Simulation summary

Calculations on RbSmS<sub>2</sub> [#166] with r2SCAN+rVV10 yield a mean Bader charge (Rb) of 0.80 e, a mean Bader charge (Sm) of 1.96 e and a mean Bader charge (S) of -1.38 e.

Calculations on Rb2CdZn2O4 [C2/m] with DFT (r2SCAN) yield a mean Bader charge (Rb) of 0.83 e, a mean Bader charge (Cd) of 1.17 e, a mean Bader charge (Zn) of 1.18 e and a mean Bader charge (O) of -1.30 e.

With r2SCAN+rVV10, we obtain for Ba<sub>3</sub>Al<sub>2</sub>Sb<sub>4</sub> [#62] a mean Bader charge (Ba) of 1.31 e, a mean Bader charge (Al) of 1.67 e and a mean Bader charge (Sb) of -1.82 e.

With r2SCAN+U+rVV10, we obtain for alpha-FeC<sub>2</sub>O<sub>4</sub>·2H<sub>2</sub>O a mean Bader charge (Fe) of 1.53 e, a mean Bader charge (H) of 0.65 e, a mean Bader charge (C) of 1.74 e and a mean Bader charge (O) of -1.27 e.